Computed values

According to DFT-r2SCAN, the dilute limit of S doping in V$_{8}$C$_{7}$ in P4$_{3}$32, No. 212 has a heat of solution of S of 1.34 eV, a heat of solution of S at saturation of 2.77 eV and a change of volume by one atom of S of 9.6 Å³.